{"formula": "3C-SiC", "sg": "F-43m", "case": "+3.6% shear strain between [001] and [110]", "expt.": "unstrained SiC (3C, F-43m): hole mass 0.45 m_e", "xc": "PBE+D2", "directionally averaged hole effective mass (harmonic mean) [m_e]": 0.520, "strain-induced change in total energy [meV per atom]": 10.31, "tangential stress [GPa]": 8.895}